First-principles data

scandium-doped monoclinic HfO2, S.G. P21/c, 6.25% cation-site doping, O-site vacancies 1.56% compensating and 1.56% uncompensated, cell and ions relaxed to zero stress, single Hf30Sc2O62 SQS cell
functional: PBEsol
remark: not checked against measurements
mean strain-clamped static permittivity, electronic plus ionic: 18.2
average ion-clamped dielectric constant ε∞: 5.12
lowest principal clamped static permittivity ε^S: 15.3
intermediate principal value of the clamped static dielectric tensor: 18.9
highest principal component of the static clamped-strain permittivity: 20.6

rutile TiO2 codoped with 1 Mg_Ti and 2 F_O per 16 f.u., lowest-energy configuration found, relaxed at zero stress, space group Cm, ideal rutile axes a ≤ b, single domain, clamped, 0 K
functional: PBEsol
remark: the same calculation in r2SCAN+rVV10 missed its lab check; a very soft mode makes the permittivity uncertain along one axis; functionals disagree over twofold along one direction; functionals disagree on whether it's polar; the soft mode is very sensitive to the pseudopotentials; the cell is polar, so this may be a frozen ferroelectric's response; undoped rutile TiO2 comes out much too soft
isotropic average of the static dielectric tensor: 428
εa(0): 447
static relative permittivity along the b axis: 447
static permittivity parallel to the c axis: 390

tetragonal P42/nmc phase of ZrO2 with 6.25% Si on cation sites, the dopants filling neighbouring cation planes one after another, planes normal to the polar phase's c axis, fully relaxed Zr30Si2O64 supercell
functional: r2SCAN+rVV10
remark: this method missed its lab check
mean strain-clamped static permittivity, electronic plus ionic: 39.6
lowest principal clamped static permittivity ε^S: 21.1
intermediate principal value of the clamped static dielectric tensor: 44.0
highest principal component of the static clamped-strain permittivity: 53.6

perovskite CaTiO3:Al,Nb (1 Al_Ti + 1 Nb_Ti per 8 f.u.), lowest arrangement found, stress-free, space group P-1, pseudocubic axes a ≤ b ≤ c, single domain at 0 K and fixed strain
functional: r2SCAN+rVV10 with PBEsol's Born charges and ε∞
remark: this method missed its lab check; functionals disagree over twofold along one direction; r2SCAN+rVV10 overestimates undoped CaTiO3's permittivity
isotropic average of the static dielectric tensor: 209
εa(0): 181
static relative permittivity along the b axis: 211
static permittivity parallel to the c axis: 236

scandium and fluorine co-doped monoclinic HfO2 (P21/c) with cation-site and anion-site dopant fractions of 3.12% and 1.56% respectively, cell and ions relaxed to zero stress, single Hf31ScO63F SQS cell
functional: r2SCAN+rVV10
mean strain-clamped static permittivity, electronic plus ionic: 17.1
lowest principal clamped static permittivity ε^S: 14.1
intermediate principal value of the clamped static dielectric tensor: 17.8
highest principal component of the static clamped-strain permittivity: 19.4

Gd/Ta co-substituted Pca2₁ HfO2 (Gd on 3.12% of cation sites, Ta on 3.12% of cation sites), cell and ions relaxed to zero stress, single Hf30GdTaO64 SQS cell
functional: r2SCAN+rVV10
mean strain-clamped static permittivity, electronic plus ionic: 21.4
εa at fixed strain (static, long axis): 19.1
low-frequency dielectric constant along [010], clamped cell: 23.3
clamped static relative permittivity along the polar axis c: 21.8

monoclinic P21/c ZrO2 with 9.38% cation-site Mn doping and 4.69% of O sites vacant for charge compensation, cell and ions relaxed to zero stress, single Zr29Mn3O61 SQS cell
functional: LDA
remark: the gap is narrow, which makes responses unsure
mean strain-clamped static permittivity, electronic plus ionic: 18.9
lowest principal clamped static permittivity ε^S: 16.5
intermediate principal value of the clamped static dielectric tensor: 19.6
highest principal component of the static clamped-strain permittivity: 20.7

tetragonal (P42/nmc) HfO2 with La on 12.5% of the cation sites, Ge on 6.25% of the cation sites and compensating vacancies on 3.12% of the O sites, stress-free, one quasi-random Hf26La4Ge2O62 cell
functional: LDA
remark: the same calculation in r2SCAN+rVV10 missed its lab check; the tetragonal cell is distorted, and is tetragonal only on average
mean strain-clamped static permittivity, electronic plus ionic: 27.2
lowest principal clamped static permittivity ε^S: 22.9
intermediate principal value of the clamped static dielectric tensor: 26.9
highest principal component of the static clamped-strain permittivity: 31.6

ZrO2:La,Ta (6.25 and 6.25 cat%, respectively) in the monoclinic P21/c phase, cell and ions relaxed to zero stress, single Zr28La2Ta2O64 SQS cell
functional: LDA
mean strain-clamped static permittivity, electronic plus ionic: 20.7
lowest principal clamped static permittivity ε^S: 16.7
intermediate principal value of the clamped static dielectric tensor: 21.8
highest principal component of the static clamped-strain permittivity: 23.7

tetragonal (P42/nmc) HfO2 with La on 6.25% of the cation sites, Sc on 6.25% of the cation sites and compensating vacancies on 3.12% of the O sites, stress-free, one quasi-random Hf28La2Sc2O62 cell
functional: LDA
remark: the same calculation in r2SCAN+rVV10 missed its lab check; the tetragonal cell is distorted, and is tetragonal only on average
mean strain-clamped static permittivity, electronic plus ionic: 34.2
lowest principal clamped static permittivity ε^S: 25.1
intermediate principal value of the clamped static dielectric tensor: 30.7
highest principal component of the static clamped-strain permittivity: 46.7

monoclinic P21/c HfO2 with 3.12% cation-site Sr doping and 1.56% of O sites vacant for charge compensation, +1% biaxial strain relative to the polar phase's (111) plane, lowest-energy orientation for this phase, one Hf31SrO63 SQS cell
functional: r2SCAN+rVV10
remark: not checked against measurements
mean strain-clamped static permittivity, electronic plus ionic: 18.5
ε⊥ at constant strain (long axis ≈55°, twofold axis ≈55° to the film normal, normal within the obtuse monoclinic angle): 20.2
average ion-clamped dielectric constant ε∞: 4.69
lowest principal clamped static permittivity ε^S: 16.1
intermediate principal value of the clamped static dielectric tensor: 18.9
highest principal component of the static clamped-strain permittivity: 20.4

rutile-structured TiO2, (101) film at +3% biaxial strain, space group P1, the ideal rutile cell's axes, single domain at 0 K and fixed strain
functional: PBEsol
remark: the same calculation in r2SCAN+rVV10 missed its lab check; undoped rutile TiO2 comes out much too soft
isotropic average of the static dielectric tensor: 189
out-of-plane static κ: 194
εa(0): 127
static relative permittivity along the b axis: 123
static permittivity parallel to the c axis: 318

tetragonal (P42/nmc) ZrO2 with Ce on 6.25% of the cation sites, clamped to the polar phase's (111) plane at 0% biaxial strain, in its own lowest orientation, one quasi-random Zr30Ce2O64 cell
functional: r2SCAN
remark: the same calculation in r2SCAN+rVV10 missed its lab check
mean strain-clamped static permittivity, electronic plus ionic: 55.7
clamped static out-of-plane κ for a fourfold axis about 55° to the film normal: 56.0
lowest principal clamped static permittivity ε^S: 19.2
intermediate principal value of the clamped static dielectric tensor: 72.6
highest principal component of the static clamped-strain permittivity: 75.3

calcium- and tantalum-doped TiO2 anatase (1 Ca and 2 Ta in place of titanium in 8 formula units), most stable configuration found, cell and ions fully relaxed, P1 symmetry, ideal anatase axes (a ≤ b), single-domain response at fixed strain, T = 0 K
functional: LDA
remark: the same calculation in r2SCAN+rVV10 missed its lab check; the cell is polar, so this may be a frozen ferroelectric's response
isotropic average of the static dielectric tensor: 44.0
εa(0): 39.2
static relative permittivity along the b axis: 71.6
static permittivity parallel to the c axis: 21.1

P21/c ZrO2 with 12.5% of the cations replaced by Ce, +2% biaxial strain relative to the polar phase's (111) plane, lowest-energy orientation for this phase, one Zr28Ce4O64 SQS cell
functional: r2SCAN+rVV10
remark: not checked against measurements
mean strain-clamped static permittivity, electronic plus ionic: 23.6
ε⊥ at constant strain (long axis ≈55°, twofold axis ≈55° to the film normal, normal within the obtuse monoclinic angle): 24.4
average ion-clamped dielectric constant ε∞: 5.29
lowest principal clamped static permittivity ε^S: 21.0
intermediate principal value of the clamped static dielectric tensor: 24.2
highest principal component of the static clamped-strain permittivity: 25.5

ytterbium-doped tetragonal HfO2 (space group P42/nmc) with Yb on 12.5% of its cation sites and compensating vacancies on 3.12% of its O sites, cell and ions relaxed to zero stress, single Hf28Yb4O62 SQS cell
functional: LDA
remark: the same calculation in r2SCAN+rVV10 missed its lab check; the tetragonal cell is distorted, and is tetragonal only on average; the cell is held, and may deform if free; nearer to cubic than to tetragonal
mean strain-clamped static permittivity, electronic plus ionic: 29.3
lowest principal clamped static permittivity ε^S: 24.5
intermediate principal value of the clamped static dielectric tensor: 27.2
highest principal component of the static clamped-strain permittivity: 36.1

barium-doped tetragonal ZrO2 (space group P42/nmc) with Ba on 3.12% of its cation sites and compensating vacancies on 1.56% of its O sites, -3% biaxial strain relative to the polar phase's (001) plane, lowest-energy orientation for this phase, one Zr31BaO63 SQS cell
functional: r2SCAN
remark: the same calculation in r2SCAN+rVV10 missed its lab check; functionals disagree widely
mean strain-clamped static permittivity, electronic plus ionic: 69.9
static dielectric constant ε33 along the film normal (fixed strain, 4-fold axis along the normal): 20.6
lowest principal clamped static permittivity ε^S: 20.4
intermediate principal value of the clamped static dielectric tensor: 68.0
highest principal component of the static clamped-strain permittivity: 121.3

HfO2, polar orthorhombic phase (Pca21), (001) layer biaxially strained by 0%
functional: r2SCAN
remark: not checked against measurements
mean strain-clamped static permittivity, electronic plus ionic: 21.6
static relative permittivity εr along the film normal at constant strain: 22.0
average ion-clamped dielectric constant ε∞: 4.71
εa at fixed strain (static, long axis): 19.2
low-frequency dielectric constant along [010], clamped cell: 23.7
clamped static relative permittivity along the polar axis c: 22.0

CaZrO3 perovskite, (110)-oriented film under -2% biaxial strain, Pnma phase, pseudocubic axes with a ≤ b, single domain, constant strain, T = 0 K
functional: r2SCAN+rVV10 with PBEsol's Born charges and ε∞
remark: not checked against measurements
isotropic average of the static dielectric tensor: 30.8
out-of-plane static κ: 29.3
εa(0): 28.6
static relative permittivity along the b axis: 28.6
static permittivity parallel to the c axis: 35.1

TiO2:Zr (rutile, 1 Zr_Ti in 8 f.u.), single-domain (001) film, 0% epitaxial strain, C2/m phase, parent rutile axes a ≤ b, T = 0 K, fixed strain
functional: LDA
remark: the same calculation in r2SCAN+rVV10 missed its lab check; undoped rutile TiO2 comes out much too soft
isotropic average of the static dielectric tensor: 176
out-of-plane static κ: 221
εa(0): 154
static relative permittivity along the b axis: 154
static permittivity parallel to the c axis: 221

polar orthorhombic (Pca21) Hf0.5Zr0.5O2 with uncompensated vacancies on 3.12% of the O sites, (111) film at +2% biaxial strain, one quasi-random Hf16Zr16O62 cell
functional: r2SCAN+rVV10
remark: not checked against measurements
mean strain-clamped static permittivity, electronic plus ionic: 25.2
static relative permittivity εr along the film normal at constant strain: 23.6
average ion-clamped dielectric constant ε∞: 5.28
εa at fixed strain (static, long axis): 21.6
low-frequency dielectric constant along [010], clamped cell: 27.2
clamped static relative permittivity along the polar axis c: 26.7

tetragonal (P42/nmc) ZrO2 with V on 12.5% of the cation sites and N on 6.25% of the anion sites, stress-free, one quasi-random Zr28V4O60N4 cell
functional: r2SCAN+rVV10
remark: this method missed its lab check; the tetragonal cell is distorted, and is tetragonal only on average
mean strain-clamped static permittivity, electronic plus ionic: 37.0
lowest principal clamped static permittivity ε^S: 20.2
intermediate principal value of the clamped static dielectric tensor: 41.1
highest principal component of the static clamped-strain permittivity: 49.8

gallium-doped tetragonal ZrO2 (space group P42/nmc) with Ga on 6.25% of its cation sites and compensating vacancies on 1.56% of its O sites, -2% biaxial strain relative to the polar phase's (001) plane, lowest-energy orientation for this phase, one Zr30Ga2O63 SQS cell
functional: r2SCAN
remark: the same calculation in r2SCAN+rVV10 missed its lab check
mean strain-clamped static permittivity, electronic plus ionic: 37.3
static relative permittivity perpendicular to the film plane, strain held fixed, 4-fold axis lying in the plane: 49.1
lowest principal clamped static permittivity ε^S: 19.1
intermediate principal value of the clamped static dielectric tensor: 43.7
highest principal component of the static clamped-strain permittivity: 49.2

HfO2 in the tetragonal P42/nmc structure with Nb replacing 6.25% of the cations and N replacing 3.12% of the anions, cell and ions relaxed to zero stress, single Hf30Nb2O62N2 SQS cell
functional: r2SCAN+rVV10
remark: this method missed its lab check; the cell is held, and may deform if free; functionals disagree widely
mean strain-clamped static permittivity, electronic plus ionic: 72.2
lowest principal clamped static permittivity ε^S: 18.1
intermediate principal value of the clamped static dielectric tensor: 93.6
highest principal component of the static clamped-strain permittivity: 105.1

Si-doped polar orthorhombic Hf0.5Zr0.5O2 (Pca2₁) with Si on 6.25% of cation sites, (111) epitaxial film, 0% biaxial strain, alloy modeled by one Hf15Zr15Si2O64 SQS
functional: r2SCAN+rVV10
remark: not checked against measurements
mean strain-clamped static permittivity, electronic plus ionic: 24.7
static relative permittivity εr along the film normal at constant strain: 25.2
average ion-clamped dielectric constant ε∞: 4.77
εa at fixed strain (static, long axis): 18.8
low-frequency dielectric constant along [010], clamped cell: 27.1
clamped static relative permittivity along the polar axis c: 28.2

tetragonal (P42/nmc) HfO2 with Ba on 3.12% of the cation sites and compensating vacancies on 1.56% of the O sites, clamped to the polar phase's (001) plane at 0% biaxial strain, in its own lowest orientation, one quasi-random Hf31BaO63 cell
functional: PBEsol
remark: the same calculation in r2SCAN+rVV10 missed its lab check; the tetragonal cell is distorted, and is tetragonal only on average
mean strain-clamped static permittivity, electronic plus ionic: 32.0
static relative permittivity perpendicular to the film plane, strain held fixed, 4-fold axis lying in the plane: 34.8
lowest principal clamped static permittivity ε^S: 25.5
intermediate principal value of the clamped static dielectric tensor: 34.0
highest principal component of the static clamped-strain permittivity: 36.6

monoclinic (P21/c) HfO2 with W on 12.5% of the cation sites and compensating vacancies on 6.25% of the cation sites, stress-free, one quasi-random Hf26W4O64 cell
functional: r2SCAN+rVV10
mean strain-clamped static permittivity, electronic plus ionic: 18.2
lowest principal clamped static permittivity ε^S: 15.8
intermediate principal value of the clamped static dielectric tensor: 18.7
highest principal component of the static clamped-strain permittivity: 20.1

tetragonal polymorph of Hf0.5Zr0.5O2 (P42/nmc) with germanium replacing 6.25% of the host cations, cell and ions relaxed to zero stress, single Hf15Zr15Ge2O64 SQS cell
functional: HSE06
remark: the same calculation in r2SCAN+rVV10 missed its lab check; the tetragonal cell is distorted, and is tetragonal only on average; the cell is held, and may deform if free; functionals disagree widely
mean strain-clamped static permittivity, electronic plus ionic: 67.3
lowest principal clamped static permittivity ε^S: 19.0
intermediate principal value of the clamped static dielectric tensor: 53.0
highest principal component of the static clamped-strain permittivity: 129.8

P21/c HfO2 with 12.5% of the cations replaced by Ce, 0% biaxial strain relative to the polar phase's (001) plane, lowest-energy orientation for this phase, one Hf28Ce4O64 SQS cell
functional: r2SCAN+rVV10
remark: not checked against measurements
mean strain-clamped static permittivity, electronic plus ionic: 19.1
out-of-plane static permittivity at fixed strain, long axis along the film normal and twofold axis in plane: 16.6
average ion-clamped dielectric constant ε∞: 4.87
lowest principal clamped static permittivity ε^S: 16.2
intermediate principal value of the clamped static dielectric tensor: 20.2
highest principal component of the static clamped-strain permittivity: 21.0

polar orthorhombic (Pca21) HfO2 with La on 6.25% of the cation sites and Nb on 6.25% of the cation sites, (001) film at 0% biaxial strain, one quasi-random Hf28La2Nb2O64 cell
functional: r2SCAN+rVV10
remark: not checked against measurements
mean strain-clamped static permittivity, electronic plus ionic: 23.5
static relative permittivity εr along the film normal at constant strain: 24.1
average ion-clamped dielectric constant ε∞: 4.84
εa at fixed strain (static, long axis): 20.6
low-frequency dielectric constant along [010], clamped cell: 25.7
clamped static relative permittivity along the polar axis c: 24.1

lanthanum- and tantalum-doped TiO2 anatase (1 La and 1 Ta in place of titanium in 16 formula units), most stable configuration found, cell and ions fully relaxed, C2 symmetry, ideal anatase axes (a ≤ b), single-domain response at fixed strain, T = 0 K
functional: r2SCAN+rVV10 with PBEsol's Born charges and ε∞
remark: this method missed its lab check; the cell is polar, so this may be a frozen ferroelectric's response
isotropic average of the static dielectric tensor: 34.5
εa(0): 40.7
static relative permittivity along the b axis: 40.7
static permittivity parallel to the c axis: 22.3

monoclinic (P21/c) HfO2 with Ce on 6.25% of cation sites, the dopants filling adjacent cation planes in turn, normal to the polar phase's b axis, fully relaxed Hf30Ce2O64 supercell
functional: r2SCAN+rVV10
mean strain-clamped static permittivity, electronic plus ionic: 18.2
lowest principal clamped static permittivity ε^S: 15.1
intermediate principal value of the clamped static dielectric tensor: 18.9
highest principal component of the static clamped-strain permittivity: 20.7